dried amorphous SiO₂ substrate with exposed, strained silicon sites and 1.4 × 10¹⁴ free OH groups per cm², C atom (in C2H6Al; bonded to 3 H and Al; one of 2 alike) of reacted AlMe3 (split into C2H6Al (on O) and CH3 (on Si)), at a coverage of 0.69/nm² by HSE06 ΔSCF on r2SCAN+rVV10 geometries (remark: not checked against measurements; one small patch, and a learned potential made the glass; the surface is metastable, as it has a lower form; other products may be lower) → core-level C 1s binding-energy shift (relative to C bonded to 3 H and Al in gaseous AlMe3) -0.51 eV